DFT results

Zn<sub>2</sub>AgTi in Fm-3m, No. 225 / PBEsol+SOC / stiffness matrix element C44 82.55 GPa / Poisson's ratio (Hill) 0.325 / longitudinal acoustic velocity (polycrystalline average) 4.854 km/s / v<sub>t</sub> (polycrystal) 2.471 km/s / elastic Debye temperature θ<sub>D</sub> 335.5 K